Task: estimate the r2SCAN meta-GGA result for HfAlB₄ (P6/mmm).
Answer: formation enthalpy -0.49 eV/atom

Task: estimate the r2SCAN meta-GGA result for Ca₃IrO₆ (R3̄).
Answer: formation enthalpy -2.36 eV/atom

Q: What does DFT (PBEsol) give for Sc₂Nb₄Zn (I4/mmm)?
A: The formation enthalpy is -0.03 eV/atom.

Task: estimate the r2SCAN meta-GGA result for Fe₅Sn (P3̄m1).
Answer: formation enthalpy 0.05 eV/atom